Calculated properties

SnGeSiN4 [P21/m]; PBEsol (remark: doubtful); enthalpy of formation: -0.32 eV/atom
ordered Sn0.25Si0.75S2 [No. 5]; PBE; enthalpy of formation: -0.56 eV/atom
Al3C3In [No. 187]; PBE+D3 (remark: doubtful: it includes the strain energy of another functional's geometry); enthalpy of formation: 0.28 eV/atom
Ge2LaPd2 [No. 139]; PBE (remark: doubtful: it includes the strain energy of another functional's geometry); enthalpy of formation: -0.81 eV/atom